Calculated properties

crystal	symmetry	functional	volume [Å3/atom]
V$_{2}$Al	No. 69	r2SCAN	13.8
CaAuZn$_{2}$Ge	No. 107	AM05	18.9
K$_{3}$Ga$_{3}$S$_{3}$Te$_{2}$Se	No. 157	r2SCAN+D3(BJ)	28.3
GaB$_{2}$P$_{3}$	No. 156	MACE-MPA-0 (machine-learned potential)	14.1